Calculated properties

rev-vdW-DF2 run on Nb5 cluster adsorbed on monolayer MoS₂, most stable cluster geometry obtained, surface reaction not included (remark: the same calculation in r2SCAN+rVV10 missed its lab check; rests on an intact structure that is metastable against reacting with the surface) finished: per-atom dissociation energy of the supported cluster into isolated adatoms = 2.17 eV, adatom detachment energy (one atom, final state an isolated adatom) = 2.78 eV, per-atom energy with the bulk metal as zero = 2.23 eV, ΔE of fission into supported clusters of size 3 and 2 = 2.98 eV